Calculated properties

compound, system, functional, remark, total energy difference with respect to the wurtzite-phase film [meV per formula unit]
"GaN:Gd (16.7 cat%), layered hexagonal structure with the layers fixed flat", "in-plane lattice fixed to that of wurtzite (0001) at +2% biaxial strain, one Ga40Gd8N48 special quasirandom structure", PBEsol, not checked against measurements, 350.7